With RPBE//r2SCAN+rVV10, we obtain for the reaction I* + H* → HI(g) (recombinative desorption) at an adatom and the nearest rest atom (Ge-I and Ge-H) on otherwise clean adatom-terminated Ge(111)(2×2) (1.66 nm² surface cell) (remark: r2SCAN+rVV10 missed its lab check on barriers; no saddle was found) an activation energy of 1.24 eV.

Calculations on the reaction N-SiH2Cl* + H → N-SiH2* + HCl (ligand's removal by a hydrogen atom; following N-H* + SiH2Cl2 → N-SiH2Cl* + HCl; the grafted Si is bonded to one NH of the surface) on β-Si3N4(0001) with 6.0 NH2 and 6.0 NH per nm² (1.50 nm² cell) with HSE06-D3(BJ)//r2SCAN+rVV10 (remark: not checked against measurements; a lower path may exist) yield an E_a (relative to the adsorbed state) of 0.73 eV, a ΔE_TS with reactants at infinite separation as reference of 0.68 eV, an activation energy of the reverse reaction starting from the adsorbed products of 0.40 eV and a max(E_j − E_i) over all states i and later states j of the reaction path, including the desorbed state of 0.73 eV.

Calculations on the etch step (*O)2SiF2 + Cl2(g) → (*O)SiClF2 + *OCl (Cl2 breaking the Si-O back bond) on amorphous SiO2 (4.1 F nm⁻²) (Si site with initial d(Si–F) = 1.56, 1.58 Å and d(Si–O) = 1.60, 1.61 Å, 1.45 nm² supercell) with RPBE//r2SCAN+rVV10 (remark: r2SCAN+rVV10 missed its lab check on barriers; a lower path may exist; one patch of a glass that a learned potential made; one site of one small amorphous model; the surface is metastable, as it has a lower form) yield an activation energy E_a, referenced to the adsorbed state of 2.28 eV, a saddle-point energy relative to the separated reactants of 2.66 eV, an activation energy of the reverse reaction of 1.32 eV and a highest overall barrier between any state and a later state on the energy profile of 2.66 eV.

With HSE06-D3(BJ)//r2SCAN+rVV10 with a CCSD(T) cluster correction, we obtain for the etch step (*Si)(*SiH)Si(OH)2 + H2O(g) → (*Si)Si(OH)3 + *SiH2 (H2O breaking the Si-Si chain bond; once the site has reacted with 1 H2O) on Si(110), with one H on each top Si atom (1.25 nm² cell) (remark: r2SCAN+rVV10 missed its lab check on barriers) a forward barrier from the adsorbed state of 1.91 eV, a saddle-point energy relative to the separated-reactant asymptote of 1.49 eV and a reverse barrier height of 1.90 eV.

With HSE06-D3(BJ)//r2SCAN+rVV10, we obtain for the ligand transfer F* + AlCl(CH3)2 → CH3* + AlFCl(CH3), which hands CH3 to a top In atom (originally bonded to 6 F; already with 1 CH3 in place of as many F) on InF3 surface with (01-12) orientation (1.17 nm² surface cell) (remark: r2SCAN+rVV10 missed its lab check on barriers; a higher saddle may lie on the way; a lower path may exist; the barrier may be largely the molecule's release from another site) an activation energy E_a, referenced to the adsorbed state of 2.53 eV and a saddle-point energy relative to the separated reactants of 0.15 eV.

With r2SCAN+rVV10, we obtain for the etch step *ZnCl + HCl(g) → *ZnCl-Cl + H (on 1 S) (HCl splitting its H-Cl bond; once the site has reacted with 1 HCl) on bare zinc-blende ZnS(110) (1.22 nm² cell) (remark: not checked against measurements; a barrierless path may exist; a higher saddle may lie on the way; the saddle covers only a later part of the step) an activation energy E_a, referenced to the adsorbed state of 0.38 eV and a saddle-point energy relative to the separated reactants of -0.30 eV.

With ωB97M-V//r2SCAN+rVV10, we obtain for the ligand transfer F* + TiCl4 → Cl* + TiFCl3, which hands Cl to a top Mg atom (originally bonded to 5 F) on MgF2(110) (1.58 nm² cell) (remark: r2SCAN+rVV10 missed its lab check on barriers; no saddle was found; the ligand ends on another atom) an activation energy E_a, referenced to the adsorbed state of 1.54 eV.

Calculations on the reaction Ga(CH3)3(g) + H* → Ga(CH3)2* + CH4(g) (exchange with a surface group; the two bonds swap partners) at a surface Ge atom next to Ge on H-terminated Si(001)-(2×1) (2.36 nm² supercell) with RPBE//r2SCAN+rVV10 (remark: not checked against measurements) yield a forward barrier from the adsorbed state of 0.95 eV, a saddle-point energy relative to the reactant asymptote of 1.22 eV, an E_a,rev (from adsorbed products) of 1.85 eV and an overall barrier E_b (biggest climb from any state to a downstream state, up to and including desorption) of 1.22 eV.